First-principles data

A (010)-oriented surface of K₂Ir₂Pt₂GaAs₃ in C2, No. 5 was studied in the study of adsorption in HSE06+D4 (starting from r2SCAN's structures), where its adsorption energy of C by HSE06+D4 equals 4.33 eV, its adsorption energy of CH3 by HSE06+D4 equals 0.50 eV and its adsorption energy of C less that of CH3 by HSE06+D4 equals 3.83 eV.

A (0001)-oriented surface of Mo₂In₂C in P6₃/mmc, No. 194 was studied in the study of adsorption in HSE06+D4 (starting from r2SCAN's structures), where its adsorption energy of C by HSE06+D4 equals 3.69 eV, its adsorption energy of O by HSE06+D4 equals 0.13 eV and its adsorption energy of C less that of O by HSE06+D4 equals 3.56 eV.

The (0001) surface of RuIr2Zn9 in P63/mmc (slab: large) was studied in the study of adsorption in HSE06+D4 (starting from r2SCAN's structures), where its adsorption energy of C by HSE06+D4 equals 3.60 eV, its adsorption energy of CH3 by HSE06+D4 equals 0.55 eV and its adsorption energy of C less that of CH3 by HSE06+D4 equals 3.06 eV.